Calculated properties

Calculations on SnBi3 (space group Im-3m) with r2SCAN+rVV10 yield a volume per atom of 32.4 Å³/atom.